Simulation summary

C10H16N2O8Pd (No. 1), at p = 1 GPa / HSE06 / calculated band gap: 4.4 eV
TiTa2SiC4 (No. 156) / PET-OMat-S (machine-learned potential) / elastic constant C44: 54.28 GPa / Poisson's ratio (Hill average): 0.342 / longitudinal speed of sound in a polycrystal: 5.927 km/s / transverse speed of sound in a polycrystal: 2.903 km/s / elastic Debye temperature: 412.0 K
PrAgO3 (R-3c) / HSE06 / calculated band gap: 0.0 eV
FeRuBi2O6 (No. 123), at p = 5 GPa / LDA / magnetic moment: 0.5 μB per atom
NiPtCo (No. 156) / LDA / density of states within about 0.2 eV of the Fermi level: 1.186 states/eV per atom / mean Fermi velocity: 3.244 10⁵ m/s / spin polarisation near the Fermi level: -69.30 % / largest spin moment on one atom: 1.774 μB
Al3Co2Fe2Si (No. 123), 8% unlike-species pairs, P4/mmm ordering / PBEsol / magnetic moment: 0.1 μB per atom
Pb3SiC6 (No. 160) / r2SCAN+rVV10 / volume: 15 Å³ per atom
BiAgS (No. 1) / r2SCAN / volume: 26 Å³ per atom
ReFe5Ni (R3m) / MACE-MPA-0 (machine-learned potential) (remark: without LO-TO splitting) / highest zone-center phonon: 210 cm⁻¹
Ag2SrTe2 (No. 164) / r2SCAN+D3(BJ) / formation energy: -0.8 eV per atom
AlInPSb (No. 115) / PBEsol / bulk modulus: 59 GPa
WCaO4 (No. 88), +1% equibiaxial strain in (100) / r2SCAN / calculated smallest direct gap: 4.464 eV